Computed values

Task: estimate the r2SCAN+rVV10 result for InCuHf2 [I4/mmm].
Answer: density of states within about 0.2 eV of the Fermi energy 0.626 states/eV per atom

Task: estimate the r2SCAN result for the (11-20) surface of Ti2SnN [R3m] (9.2 Å film).
Answer: density of states within about 0.2 eV of the Fermi energy 0.565 states/eV per atom

Task: estimate the r2SCAN result for a (100) film of ZrMo4 (about 7 Å thick ({210} on the underlying cubic axes), with Nb for the outermost Mo) (remark: doubtful).
Answer: density of states within about 0.2 eV of the Fermi energy 0.900 states/eV per atom

Task: estimate the LDA result for a (110)-oriented surface of GaRhVTi [F-43m] (10.8-Å-thick slab).
Answer: density of states within about 0.2 eV of the Fermi energy 0.795 states/eV per atom, spin polarisation of the electronic states near the Fermi level 17.91 % and maximum site-projected spin moment 1.906 μB

Task: estimate the PBEsol result for a (010) film of WSi2C3 (roughly 14 angstroms thick, using the ordered phase's crystallographic axes, outermost carbon atoms replaced by germanium).
Answer: density of states within about 0.2 eV of the Fermi energy 0.328 states/eV per atom

Q: What does r2SCAN+SOC give for a (110)-oriented surface of AgAu3Sc2 [P4mm] (12.4-Å-thick slab)?
A: The density of states within about 0.2 eV of the Fermi energy is 0.529 states/eV per atom.

Q: What does r2SCAN give for the (11-20) surface of MnPdS2 [R-3m] (9.3 Å film)?
A: The density of states within about 0.2 eV of the Fermi energy is 0.428 states/eV per atom, the spin polarisation of the electronic states near the Fermi level is 39.71 % and the maximum site-projected spin moment is 3.872 μB.

Task: estimate the r2SCAN result for a (010)-oriented surface of La6CO5 [C2/m] (5.5-Å-thick slab).
Answer: density of states within about 0.2 eV of the Fermi energy 0.841 states/eV per atom

Q: What does PBEsol give for a (001)-oriented surface of NiCoFe [Pnma] (3.7-Å-thick slab)?
A: The density of states within about 0.2 eV of the Fermi energy is 1.414 states/eV per atom, the spin polarisation of the electronic states near the Fermi level is -78.97 % and the maximum site-projected spin moment is 2.981 μB.

Q: What does SCAN+rVV10 give for Sn2CuNi [P-3m1]?
A: The density of states within about 0.2 eV of the Fermi energy is 0.381 states/eV per atom and the avg. Fermi velocity v_F is 8.789 10⁵ m/s.

Q: What does r2SCAN+SOC give for a (100)-oriented surface of AgW7 [Cmmm] (7.9-Å-thick slab)?
A: The density of states within about 0.2 eV of the Fermi energy is 0.675 states/eV per atom.

Task: estimate the BEEF-vdW result for the (101) surface of LuAg4 [I4/m] (10.5 Å film) (remark: doubtful).
Answer: density of states within about 0.2 eV of the Fermi energy 0.478 states/eV per atom

Q: What does r2SCAN give for the (11-20) surface of Mo4C3 [R3m] (6.0 Å film)?
A: The density of states within about 0.2 eV of the Fermi energy is 0.568 states/eV per atom.

Task: estimate the MS-B86bl result for a (10-10)-oriented surface of PdTiSi [P-62m] (14.7-Å-thick slab).
Answer: density of states within about 0.2 eV of the Fermi energy 0.740 states/eV per atom

Task: estimate the r2SCAN result for Mn2ZrP2 [I4/mmm].
Answer: density of states within about 0.2 eV of the Fermi energy 0.738 states/eV per atom

Q: What does MGGAC give for a (010) film of Hf3Pd2NiGaAl2 (about 12 Å thick ({10-10} on the underlying hexagonal axes), with Cu for the outermost Pd)?
A: The density of states within about 0.2 eV of the Fermi energy is 0.568 states/eV per atom.